## C interstitial near the SiO₂/4H-SiC(112̄0) interface, 0.9 Å into the 4H-SiC from interface 1, bonded to 1 C + 2 Si at charge +2, bonded to 1 C + 3 Si at charge -2
TASK results
remark: one site in one model; a lower state of another sort isn't counted; the defect moves or rebonds away from this site; the same calculation in HSE06 missed its lab check
defect level (+1/0) above EV of 4H-SiC: 0.59 eV